Crystal & Case & Functional & Remark & Result \\
\hline
(CH3)2NNH2* → CH3N(CH2)NH2* + H* on Rh(111) with 2.5 nm⁻² of preadsorbed N,N'-dimethylacetamidinate & 1.57 nm² cell, Me-amd: N,N'-dimethylacetamidinate & rev-vdW-DF2 & this method missed its lab check on clean surfaces' barriers & activation energy from the adsorbed reactant 0.63 eV \\
the reaction MoH2(EtCp)2* → MoH(EtCp)2* + H* on Mo(110) precovered with 1.7 (EtCp) per nm² & 1.75 nm² cell & r²SCAN+rVV10//rev-vdW-DF2 & the same calculation in rev-vdW-DF2 missed its lab check on clean surfaces' barriers; an adsorbate's ring lies on the surface, and has nearly left its metal & activation energy from the adsorbed reactant 0.20 eV \\
the reaction Ir(CH2CH)(acac)* → Ir(CH2CH)* + acac* on Ir(100) & acac: acetylacetonate & optB88-vdW//rev-vdW-DF2 & the same calculation in rev-vdW-DF2 missed its lab check & activation energy from the adsorbed reactant 0.78 eV \\
the reaction CH3N* → CH3* + N* on Al-terminated NiAl(100) & - & optB88-vdW//rev-vdW-DF2 & the same calculation in rev-vdW-DF2 missed its lab check & activation energy from the adsorbed reactant 1.73 eV \\
reaction Ru(Me-amd)2(CO)2* → Ru(CH3NC(CH3)NCH2)(Me-amd)(CO)2* + H* on Ru(0001) precovered with 5.0 H per nm² & 1.59 nm² cell, Me-amd: N,N'-dimethylacetamidinate & RPBE//rev-vdW-DF2 & the search may have missed a lower arrangement of the layer & activation energy from the adsorbed reactant 0.48 eV; E$_{TS}$ relative to the gas-phase reactant -0.03 eV \\